First-principles data

defect chalcopyrite CdAl2Se4 / r2SCAN / crystal density 4.39 g/cm³ / energy relative to competing phases -24 meV per atom / cohesive energy 3.60 eV atom⁻¹ [expt.: density = 4.54 g/cm³ (tetragonal, chalcopyrite type, calculated from X-ray cell)]
TlFe2Cl6 (No. 162) / r2SCAN (remark: the magnetic order is undecided) / magnetic moment 0.00 μB per atom
NbW4 (No. 166) / r2SCAN / plasma frequency anisotropy ωp,mid/ωp,max along the principal axes 0.99 / solar absorptance of a flat surface 37 % / luminous transmittance in daylight (10 nm film) 19 % / plasmonic FOM (−Re ε/Im ε) at 350 nm 0.00 / reflectance R at λ = 350 nm 50 % / reflectance difference between polarizations at 350 nm 0 points
MgFeCr4O8 (No. 216) / r2SCAN+U / formation energy per atom -2.39 eV atom⁻¹
BaAg2Au4 (No. 139) / Ziman's formula (on r2SCAN's electron-phonon coupling, with PBEsol's spin-orbit correction) / phonon-limited TCR at room temperature (r2SCAN, including any SOC correction) 0.339 % per K
Ca2WO5 (No. 14) / HSE06 / calculated smallest direct gap 4.37 eV / calculated fundamental gap including spin–orbit effects 4.31 eV / crystal density 5.55 g/cm³ / energy relative to competing phases 49 meV per atom
LaAsP4 (No. 11) / r2SCAN+rVV10 / formation energy per atom -0.67 eV atom⁻¹
Ca2Si5N8 (No. 9) / r2SCAN / modulus of elasticity in shear 97 GPa / Young's modulus 246 GPa